* Ag$_{2}$Ta$_{3}$Se$_{6}$ (space group Cmc2$_{1}$, orthorhombic), no spin: DFT (r2SCAN) formation enthalpy -0.7 eV per atom
* Pd3Cu21Ag2Au10 (space group C2/m): DFT (r2SCAN) net spin moment 0.0 μB per atom
* Lu5CdSc5SiO18 (space group P1): r²SCAN0 calculated band gap 5.7 eV
* Ni$_{4}$Zn$_{4}$As$_{4}$H (space group Cm, monoclinic): DFT (r2SCAN) cell volume per atom 14 Å^3/atom
* Li$_{2}$CN$_{2}$ (space group I4/mmm, tetragonal): DFT (r2SCAN) net spin moment 0.0 μB per atom
* Y$_{6}$ScZr$_{3}$Pt$_{6}$ (space group P312, trigonal): DFT (r2SCAN) (remark: the magnetic order is undecided) net spin moment 0.0 μB per atom
* Ru3SeS5 (space group P212121): hybrid DFT (HSE06) calculated band gap 1.6 eV
* Mg$_{2}$NiF$_{6}$ (1 1 0) surface (space group P4$_{2}$/mnm, tetragonal): DFT (r2SCAN) ΔE$_{ads}$(CO) with the XC functional of this run -0.87 eV, adsorbate bond length d(CO) 1.120 angstrom
* Ca$_{3}$MoO$_{6}$ (space group R3, rhombohedral): hybrid DFT (HSE06) calculated band gap 4.1 eV
* Mg$_{9}$NiAg$_{6}$ (space group Pm$\bar{3}$m, cubic): DFT (r2SCAN) B$_{0}$ 67 GPa
* CsGaTe$_{2}$ (space group C2/c, monoclinic): r²SCAN+rVV10 average surface energy of the equilibrium crystal shape 0.21 J/m^2, dominant facet family's share of the equilibrium crystal shape (ECS) area 37 %, equilibrium morphology flatness 1.04, equilibrium crystal shape (ECS) elongation 2.23, Wulff shape sphericity Ψ 0.85, ΔE$_{f}$ (5 nm particle) -0.791 eV per atom
* Cu$_{2}$NiAl (1 1 1) surface (space group P4/mmm, tetragonal), no spin: DFT (r2SCAN) surface energy σ 1.6 J/m^2